| compound | space group | case | theory | nearest-neighbor distance of Mg in bulk, q = -1 [angstrom] | Löwdin charge of Mg in the bulk, charge state -1 [e] | Hirshfeld magnetic moment of Mg in the bulk in charge state -1 [μB] |
|---|---|---|---|---|---|---|
| elemental silicon | Fd-3m, no. 227 | magnesium on the silicon site at the undissociated screw dislocation, Burgers vector 1/2⟨110⟩, line along ⟨110⟩, core structure: glide set, reconstructed with a double period, one defect per 15.4 Å of line | r2SCAN | 2.51 | 1.37 | 0.10 |